- La₄PdPSeS (#10): rev-vdW-DF2 (remark: doubtful: it includes the strain energy of another functional's geometry) excess enthalpy over a mechanical mixture of P2/m La₄PdPS₂ and P2/m La₄PdPSe₂ 1.115 meV atom⁻¹